Computed values

With DFT-r2SCAN, we obtain for ZnO (zinc monoxide) ((10-10) in-plane biaxial strain of +2.4%) a directional harmonic mean hole mass ⟨1/mh*⟩⁻¹ of 0.578 mₑ, an E_strain of 8.374 meV atom⁻¹ and a mean in-plane normal stress in the tension-positive convention of 4.795 GPa. As measured, unstrained ZnO (wurtzite, P63mc) has a hole mass of 0.59 m_e.